Calculated properties

Formula	Symmetry	System	Functional	Remark	Result
SnGeS2Se2	P21/m	Ga substituting for Sn, 1 in 4	r2SCAN+rVV10	-	lattice parameter a 6.227 Å; b-axis lattice constant 3.579 Å; c-axis length 12.18 Å; mean dopant–neighbour distance over the 6 closest atoms 2.551 Å; relative change in mean atomic volume -1.856 %
Sc2ZnVO6	P1, #1	-	HSE06	-	lattice parameter a 5.146 Å; b-axis lattice constant 5.195 Å; c-axis length 5.549 Å
cubic dimagnesium silicide	-	point defect Ge_{Mg}, 1/16 substitution	PBEsol	-	lattice parameter a 6.311 Å; mean dopant–neighbour distance over the 4 closest atoms 2.690 Å; relative change in mean atomic volume -0.519 %
Rb2NaNiF6	Fm-3m	Pt substituting for Ni, 1 in 4	r2SCAN	doubtful: two programs disagree under PBEsol	lattice parameter a 8.417 Å; relative change in mean atomic volume 1.759 %
La3GeS2	P-3m1, #164	-	r2SCAN	-	lattice parameter a 4.301 Å; c-axis length 10.35 Å
TaW	P4/nmm, #129	point defect Nb_{Ta}, 1/16 substitution	r2SCAN	-	lattice parameter a 3.210 Å; c-axis length 6.532 Å; mean dopant–neighbour distance over the 14 closest atoms 2.997 Å; relative change in mean atomic volume 0.001 %
YbOs2Si2	I4/mmm, #139	point defect Ga_{Si}, 1/10 substitution	r2SCAN	-	lattice parameter a 4.175 Å; c-axis length 9.653 Å; mean dopant–neighbour distance over the 5 closest atoms 2.485 Å; relative change in mean atomic volume 0.670 %
Ti5Mn4Fe	P4/mmm, #123	-	r2SCAN	doubtful	lattice parameter a 3.009 Å; c-axis length 15.02 Å; calculated density 6.291 g cm⁻³; nearest-neighbor distance averaged over all atoms 2.598 Å; shortest interatomic contact 2.582 Å
CdHgZnS3	Pmm2, #25	point defect Au_{Zn} (site 2 of 2), 1/4 substitution	r2SCAN	-	lattice parameter a 4.090 Å; b-axis lattice constant 12.25 Å; c-axis length 5.668 Å; mean dopant–neighbour distance over the 4 closest atoms 2.478 Å; relative change in mean atomic volume 0.899 %
GaAl5As3Sb3	P3m1, #156	point defect S_{As} (next to 1 Al and 3 Ga), 1/12 substitution	r2SCAN	-	lattice parameter a 4.210 Å; c-axis length 20.45 Å; mean dopant–neighbour distance over the 4 closest atoms 2.521 Å; relative change in mean atomic volume 0.218 %
Pt2Cu	P3m1	Au substituting for Cu (next to 3 Cu and 9 Pt), 1 in 12	r2SCAN	-	lattice parameter a 5.468 Å; c-axis length 6.659 Å; mean dopant–neighbour distance over the 12 closest atoms 2.787 Å; relative change in mean atomic volume 1.016 %
NiAg2Cu2Al5	Cm, #8	-	r2SCAN	-	lattice parameter a 12.40 Å; b-axis lattice constant 4.123 Å; c-axis length 7.046 Å; calculated density 5.970 g cm⁻³; nearest-neighbor distance averaged over all atoms 2.487 Å; β angle of the conventional unit cell 124.0 deg